Computed values

binary-encounter-Bethe (BEB) theory on G0W0 levels//ωB97X-D3(BJ) gives gaseous AlCl2(AsH3) (name: (arsine)dichloroaluminium) (remark: not checked against measurements) a total EI cross section (50 eV) of 15.5 Å², a total EI cross section (70 eV) of 15.6 Å², a total EI cross section (100 eV) of 14.5 Å², a total EI cross section (200 eV) of 10.7 Å², a total EI cross section (500 eV) of 5.96 Å² and a total EI cross section (1000 eV) of 3.53 Å².
DFT-r2SCAN predicts that one impact of a neutral 25 eV Ar atom on monolayer WS2 (θ_i = 0°, aim point 0.1 Å off the centre of the largest gap between the top atoms, impact parameters 1.73 Å and 1.87 Å to two S atoms at the top, T = 0 K, at the instant of maximum force on the projectile) (remark: not checked against measurements; one trajectory, not a mean) has a relative potential energy (reference: substrate at rest, projectile far from the surface) of 11.30 eV.